Computed values

Sb2S3 (#166) (+1.2% biaxial strain in the (0001) plane) was studied in PBE+D3(BJ), where its unit cell dimension a equals 3.925 Å, its unit-cell edge length c equals 26.84 Å, its D_calc equals 4.725 g cm⁻³, its average distance from each atom to its closest neighbor equals 2.715 Å, its shortest center-to-vertex distance in the Sb coordination polyhedron equals 2.675 Å and its longest Sb–neighbour distance in the first coordination sphere equals 2.878 Å. In experiments on unstrained Sb2S3 (Pnma), the density is 4.64 g/cm³ (288 to 298 K).
Nb4Fe5Co3 (P63/mmc) was studied in PBE, where its unit cell dimension a equals 4.810 Å and its unit-cell edge length c equals 15.56 Å.
Within r2SCAN, tetragonal CsO2 (#139) (at 2 GPa) is found to have a unit cell dimension a of 4.259 Å, a unit-cell edge length c of 7.103 Å, a D_calc of 4.252 g cm⁻³, an average distance from each atom to its closest neighbor of 1.853 Å and a relative volume change of -7.006 %. As measured, CsO2 (tetragonal, I4/mmm) at ambient pressure has a = 6.28 Å (powder X-ray diffraction) and a density of 3.8 g/cm³.
Within PBEsol, Ti5MoIr6 (#6) (+1.5% biaxial strain in the (010) plane) is found to have a unit cell dimension a of 5.488 Å, a b-axis lattice constant of 4.374 Å, a unit-cell edge length c of 7.532 Å, a D_calc of 13.80 g cm⁻³, an average distance from each atom to its closest neighbor of 2.615 Å and a shortest center-to-vertex distance in the Mo coordination polyhedron of 2.619 Å.
Within LDA, Mg2VO4 (Fd-3m) (no spin) is found to have a unit cell dimension a of 8.240 Å, a D_calc of 3.883 g cm⁻³ and an average distance from each atom to its closest neighbor of 1.871 Å. As measured, Mg2VO4 (spinel, Fd-3m) has a = 8.4 Å and a density of 3.66 g/cm³ (X-ray density).
La2AuAgAl6 (#99) (-1% uniaxial strain along [010]) was studied in PBEsol, where its unit cell dimension a equals 4.319 Å, its unit-cell edge length c equals 10.99 Å, its D_calc equals 6.032 g cm⁻³, its average distance from each atom to its closest neighbor equals 2.666 Å, its shortest center-to-vertex distance in the Al coordination polyhedron equals 2.493 Å and its longest Al–neighbour distance in the first coordination sphere equals 2.698 Å.
Within PBE+D3(BJ), ordered W0.5Mo0.5SeTe (#156) is found to have a unit cell dimension a of 3.381 Å, a unit-cell edge length c of 13.22 Å, a D_calc of 8.790 g cm⁻³ and an average distance from each atom to its closest neighbor of 2.597 Å.
Within PBE, ordered Ta0.5Nb0.5As0.5P0.5 (#7) (-1.6% biaxial strain in the (010) plane) is found to have a unit cell dimension a of 4.738 Å, a b-axis lattice constant of 4.856 Å, a unit-cell edge length c of 6.165 Å, a D_calc of 9.632 g cm⁻³, an average distance from each atom to its closest neighbor of 2.530 Å and a shortest center-to-vertex distance in the Ta coordination polyhedron of 2.524 Å.
TiHfCN (#160) was studied in PBEsol, where its unit cell dimension a equals 3.125 Å, its unit-cell edge length c equals 15.24 Å, its D_calc equals 9.757 g cm⁻³ and its average distance from each atom to its closest neighbor equals 2.186 Å.
pyrite-type GeO2 (at 3 GPa) was studied in PBEsol, where its unit cell dimension a equals 4.694 Å, its D_calc equals 6.718 g cm⁻³, its average distance from each atom to its closest neighbor equals 1.918 Å and its Ge-site bond length averaged over the 6 nearest neighbours equals 1.918 Å. In the lab, GeO2 (rutile, P42/mnm) at ambient pressure shows a density of 6.2777 g/cm³ (298 K, X-ray density).
Li3Al2Bi2 (#12) (-2.4% biaxial strain in the (100) plane) was studied in PBEsol, where its unit cell dimension a equals 16.96 Å, its b-axis lattice constant equals 4.416 Å, its unit-cell edge length c equals 4.261 Å, its D_calc equals 5.251 g cm⁻³, its average distance from each atom to its closest neighbor equals 2.793 Å and its shortest center-to-vertex distance in the Bi coordination polyhedron equals 2.761 Å.
Within PBEsol, a 2D sheet of NiClI is found to have a unit cell dimension a of 3.662 Å, an average distance from each atom to its closest neighbor of 2.496 Å, a separation of the outermost nuclei along the surface normal of 2.762 Å, a shortest center-to-vertex distance in the Cl coordination polyhedron of 2.429 Å and a longest Cl–neighbour distance in the first coordination sphere of 2.429 Å.
Within PBE, Mg2Cd4ZnS7 (#166) (+2% biaxial strain in the (0001) plane) is found to have a unit cell dimension a of 3.866 Å, a unit-cell edge length c of 64.33 Å, a D_calc of 4.714 g cm⁻³, an average distance from each atom to its closest neighbor of 2.689 Å, a shortest center-to-vertex distance in the Cd coordination polyhedron of 2.740 Å and a longest Cd–neighbour distance in the first coordination sphere of 2.759 Å.
Ta4SnSe10 (#160) was studied in PBE+D3(BJ), where its unit cell dimension a equals 3.479 Å, its unit-cell edge length c equals 94.06 Å, its D_calc equals 8.249 g cm⁻³, its average distance from each atom to its closest neighbor equals 2.626 Å, its shortest center-to-vertex distance in the Se coordination polyhedron equals 2.604 Å and its longest Se–neighbour distance in the first coordination sphere equals 2.703 Å.
ordered Ga0.8Al0.2As (#8) (-1% uniaxial strain along [010]) was studied in PBE, where its unit cell dimension a equals 13.52 Å, its b-axis lattice constant equals 4.040 Å, its unit-cell edge length c equals 9.991 Å, its D_calc equals 4.751 g cm⁻³, its average distance from each atom to its closest neighbor equals 2.485 Å and its shortest center-to-vertex distance in the Al coordination polyhedron equals 2.476 Å.
Na13LiMn2O9 (#143) was studied in PBE+U, where its unit cell dimension a equals 6.695 Å and its unit-cell edge length c equals 9.340 Å.
Within PBE, PdSe (#84) (-3% biaxial strain in the (001) plane) is found to have a unit cell dimension a of 6.633 Å, a unit-cell edge length c of 7.234 Å, a D_calc of 7.739 g cm⁻³, an average distance from each atom to its closest neighbor of 2.454 Å, a shortest center-to-vertex distance in the Pd coordination polyhedron of 2.447 Å and a longest Pd–neighbour distance in the first coordination sphere of 2.481 Å. In experiments on unstrained PdSe (P42/m), the density is 7.8 g/cm³. In experiments on unstrained PdSe (tetragonal, P42/m), a = 6.72, c = 6.9 Å.
KScSn2O6 (Amm2) was studied in r2SCAN, where its unit cell dimension a equals 8.048 Å, its b-axis lattice constant equals 5.641 Å, its unit-cell edge length c equals 5.851 Å, its D_calc equals 5.219 g cm⁻³, its average distance from each atom to its closest neighbor equals 2.094 Å and its shortest center-to-vertex distance in the Sc coordination polyhedron equals 2.013 Å.
Within PBEsol, CaSnZr2O6 (P4/mmm) (at 4 GPa) is found to have a unit cell dimension a of 4.081 Å, a unit-cell edge length c of 8.174 Å, a D_calc of 5.333 g cm⁻³, an average distance from each atom to its closest neighbor of 2.201 Å and a Ca-site bond length averaged over the 12 nearest neighbours of 2.846 Å.
Ti4Ni3P8 (#115) (-0.8% biaxial strain in the (001) plane) was studied in PBE, where its unit cell dimension a equals 3.455 Å, its unit-cell edge length c equals 17.03 Å, its D_calc equals 5.027 g cm⁻³, its average distance from each atom to its closest neighbor equals 2.378 Å, its shortest center-to-vertex distance in the Ni coordination polyhedron equals 2.175 Å and its longest Ni–neighbour distance in the first coordination sphere equals 2.443 Å.
Within PBEsol, 4H-SiC (+1% biaxial strain in the (0001) plane) is found to have a unit cell dimension a of 3.110 Å, a unit-cell edge length c of 10.06 Å, a D_calc of 3.159 g cm⁻³, an average distance from each atom to its closest neighbor of 1.895 Å, a shortest center-to-vertex distance in the Si coordination polyhedron of 1.892 Å and a longest Si–neighbour distance in the first coordination sphere of 1.901 Å. In experiments on unstrained SiC (4H, P63mc), a = 3.081, c = 10.085 Å and the density is 3.21 g/cm³.
InCuO (#15) (at 10 GPa) was studied in r2SCAN, where its unit cell dimension a equals 6.520 Å, its b-axis lattice constant equals 5.680 Å, its unit-cell edge length c equals 10.78 Å, its D_calc equals 7.051 g cm⁻³, its average distance from each atom to its closest neighbor equals 1.976 Å and its shortest center-to-vertex distance in the O coordination polyhedron equals 1.803 Å.
Within PBE+D3(BJ), Hf5S6Se4 (P3m1) is found to have a unit cell dimension a of 3.650 Å, a unit-cell edge length c of 29.39 Å, a D_calc of 6.861 g cm⁻³ and an average distance from each atom to its closest neighbor of 2.584 Å.
diamond cubic Si (Fd-3m) was studied in r2SCAN, where its unit cell dimension a equals 5.444 Å, its D_calc equals 2.312 g cm⁻³ and its average distance from each atom to its closest neighbor equals 2.357 Å. As measured, it has a = 5.43 Å (298 K) and a density of 2.33 g/cm³ (cubic, 298 K).